DFT results

1. amorphous HfO2 with 6.7 OH per nm², HfCl4 adsorbed on a full inhibitor layer of methanethiol (bound by MeSH + OH* → CH3S* + H2O; 3.3 per nm²), 1.19 nm² cell: transition-state theory on optB88-vdW//r2SCAN+rVV10 (remark: not checked against measurements; one patch of a glass that a learned potential made; with estimated vibrations) Arrhenius activation energy of molecular desorption at 250 °C 1.43 eV, decadic logarithm of the molecular desorption rate constant in s⁻¹ at 150 °C 0.7, decadic logarithm of the molecular desorption rate constant in s⁻¹ at 250 °C 3.9, decadic logarithm of the molecular desorption rate constant in s⁻¹ at 350 °C 6.1